Computed values

compound	space group	system	functional	remark	result	expt.
hexagonal Y3CF5	P-62m	-	PBEsol	-	me* 0.59 m0	-
monoclinic In2GaAlN4	Pm	ε_[001] = +2%, uniaxial	GFN1-xTB (tight binding)	-	V/N 15 A^3/atom	-
tetragonal Hf3Si5C8	P-4	-	PET-OMAD-S (machine-learned potential)	without LO-TO splitting	maximum zone-center phonon frequency (no LO-TO splitting) 788 1/cm	-
Ta	Im-3m	-	LDA	-	density 17.37 g/cm3; average nearest-neighbour interatomic distance 2.822 Å; a 3.258 Å; mean distance d_avg of the 8 nearest atoms from the Ta site 2.822 Å	density 16.65 g/cm³ (bcc), a = 3.303 Å (body-centered cubic, 293 K)